Q: What does r2SCAN+rVV10 give for LaYAsSe [R3m]?
A: The Y–As nearest-neighbor distance is 2.88 angstrom, the Y–Se nearest-neighbor distance is 2.95 angstrom and the La–As nearest-neighbor distance is 3.00 angstrom.

Q: What does r2SCAN+rVV10 give for TbErSe2Br2 [Pmm2]?
A: The effective hole mass for density of states calculations is 1.8 m_0, the N_V (300 K) is 6.1e+19 per cm³ and the energy separation between the two highest valence bands is 0.00 eV.

Task: estimate the r2SCAN meta-GGA result for TiWMnFe [F-43m].
Answer: ε_2^inter(0.5 eV) 71, ε_2^inter(0.75 eV) 50, ε_2^inter(1 eV) 29, ε_2^inter(1.25 eV) 30, ε_2^inter(1.5 eV) 33 and ε_2^inter(2 eV) 42

Q: What does r2SCAN+rVV10 give for Cs2YP2S7 [C2]?
A: The volume per atom is 26.8 A^3/atom.